First-principles data

VMoIrRh (space group Pmmm) was studied in r2SCAN+SOC, where its mean atomic volume equals 14.1 Å³/atom.
Within optB88-vdW, trigonal LaScPt2Ga2 (space group #164) is found to have a mean atomic volume of 20.1 Å³/atom.
Pb3CdSe4 (space group C2/m) (-2.25% biaxial strain in the (010) plane) was studied in r2SCAN, where its mean atomic volume equals 27.1 Å³/atom.
Within HSE06+D3, hexagonal TeAsCl (space group #186) (under uniaxial strain of +2.4% in the [1-100] direction) is found to have a mean atomic volume of 27.1 Å³/atom.
cubic AgBC4N4 (space group #215) was studied in HSE06, where its mean atomic volume equals 19.3 Å³/atom.
Within r2SCAN, orthorhombic In4NSb3 (space group #25) is found to have a mean atomic volume of 29.1 Å³/atom.
Within LAK, tetragonal Hf3Pd (space group #123) is found to have a mean atomic volume of 20.9 Å³/atom.
Within SevenNet-l3i5 (machine-learned potential), LiZrRhSn (space group F-43m) (-0.75% biaxial strain in the (001) plane) is found to have a mean atomic volume of 17.0 Å³/atom.
Within HSEsol, RbNaCdF6 (space group P312) is found to have a mean atomic volume of 18.7 Å³/atom.
BiSbTe3 (space group P2/m) (at 1.5 GPa) was studied in optB88-vdW, where its mean atomic volume equals 34.1 Å³/atom.
tetragonal Cs2CuAuBr6 (space group #139) was studied in r2SCAN, where its mean atomic volume equals 33.0 Å³/atom.
Within GFN1-xTB (tight binding), tetragonal Ag2ZnI4 (space group #111) is found to have a mean atomic volume of 37.2 Å³/atom.
monoclinic AlCo3Pt2 (space group #10) was studied in PBEsol, where its mean atomic volume equals 12.5 Å³/atom.
Within HSE06, CsY2TlTe4 (space group P-6m2) is found to have a mean atomic volume of 37.2 Å³/atom.
Within MACE-MPA-0+D3(BJ) (machine-learned potential), Sr2SnO4 (space group Cmce) (-1% biaxial strain in the (100) plane) is found to have a mean atomic volume of 14.8 Å³/atom.
Within r2SCAN, Cu2Ga3 (space group P-3m1) (+2.25% uniaxial strain along [0001]) is found to have a mean atomic volume of 15.1 Å³/atom.